Simulation summary

Compound & Symmetry & Functional & Phonon cutoff frequency [cm⁻¹] & Highest zone-center longitudinal optical phonon frequency [cm⁻¹] & Average phonon frequency ⟨ω⟩ [cm⁻¹] & Debye temperature from the mean phonon frequency [K] & Largest phonon band gap [cm⁻¹] & Vibrational zero-point energy [meV/atom] \\
\hline
vacancy-ordered double perovskite Cs₂SnCl₆ & #225 & r2SCAN+rVV10 & 323 & 322 & 141 & 270 & 51 & 26.2 \\
CaBi2PdO6 & R3 & r2SCAN & 655 & 650 & 297 & 569 & 30 & 55.2 \\
La2Ag2O2TeSe & P4mm & r2SCAN & 511 & 510 & 166 & 318 & 47 & 30.9 \\
Al₂SiS & #122 & r2SCAN & 501 & 501 & 277 & 532 & 12 & 51.5 \\